PET-OMat-S (machine-learned potential) run on ordered Mg0.5Cd0.25Zn0.25Se (space group #6) finished: E_form = -0.95 eV/atom
r2SCAN run on cubic rhenium trioxide, +2% [001] uniaxial strain (remark: doubtful) finished: density of states within about 0.2 eV of the Fermi energy = 0.223 states/eV per atom
PBE run on ordered Cd0.5Zn0.5S (space group #187), starting from the Amm2 structure finished: ΔE relative to P-6m2 = 0.00 meV atom⁻¹
PBE+D3(BJ) run on InBN2 (space group R3), at 2.5 GPa finished: cell volume per atom = 12.0 A^3/atom
r2SCAN run on NbCrN2 (space group #123), ε = +3% along [100], all other strain components zero finished: density of states within about 0.2 eV of the Fermi energy = 0.460 states/eV per atom, average Fermi velocity = 5.721 10⁵ m/s, spin polarization ratio near the Fermi energy = 19.26 %, maximum atom-resolved spin moment = 2.977 μ_B
r2SCAN run on NiAs-type aluminum phosphide, biaxial ε_∥ = -0.5%, (0001) plane (remark: without LO-TO splitting) finished: maximum zone-center phonon frequency (no LO-TO splitting) = 452 cm-1
rev-vdW-DF2 run on WCrO6 (space group #11), biaxial ε_∥ = +2%, (001) plane finished: longest O bond length in the first coordination shell = 2.032 Å, perpendicular strain ε_⊥ along the (001) normal = -2.809 %
LDA run on ordered GaP0.2As0.8 (space group #160) finished: calculated minimum vertical band gap = 0.505 eV; vs experiment: GaP0.2As0.8 (alloy, F-43m): band gap 1.65 eV (300 K, direct, electroreflectance)